r²SCAN gives Cs2O12RuU3 [No. 166] an electron effective mass m* of 3.40 m0.
r²SCAN predicts that Ta3CrAl2C2 [P3m1] has an E$_{form}$ of -0.4 eV atom⁻¹.
r²SCAN predicts that CuPd$_{4}$Ti$_{5}$ [Pmmm] has a volume of 15 Å^3/atom.
HSE predicts that Pb5Zr3Ti2O15 [R3m] has a calculated band gap of 3.9 eV.